| compound | symmetry | case | theory | result |
|---|---|---|---|---|
| Sr3PtIn3Sn2 | P-62m | uniaxial [0001] strain of +1% | DFT (r2SCAN) | V/N 28.0 Å^3/atom |
| WIr2Co | Amm2 | - | DFT (LDA) | DOS within ~0.2 eV of EF 0.802 states/eV per atom; spin polarization near the Fermi level 1.16 %; largest local spin magnetic moment μ_spin 0.142 μ_B |
| Al2SnS | I-42d | - | DFT (r2SCAN) | ΔHf -0.35 eV per atom |
| C6H10N2O4 | Ibam | P = 3 GPa | r2SCAN+D3(BJ) | first-shell H bond distance (max.) 1.080 Å; ΔV/V0 -7.974 % |